Calculated properties

According to r²SCAN, CsRuTeO₆ (Imma) has an electron mass (along c) of 2.0 m_e, an electron mass (along a) of 2.9 m_e and an electron mass (along b) of 3.4 m_e.
At the r²SCAN level, Ca₄AcO(BO₃)₃ (Cm) shows an electron mass (at 4° from c) of 0.45 m_e, an electron mass (along b) of 0.56 m_e and an electron mass (at 4° from the normal to the bc plane) of 0.89 m_e.
At the r²SCAN+rVV10 level, CdBeTe₂ (Pna2₁) shows an electron mass (along b) of 0.19 m_e, an electron mass (along c) of 0.78 m_e and an electron mass (along a) of 1.3 m_e.
At the r²SCAN+U level, 1:2 ordered perovskite Ba₃NiNb₂O₉ shows an electron mass (in the ab plane) of 1.2 m_e and an electron mass (along c) of 2.4 m_e.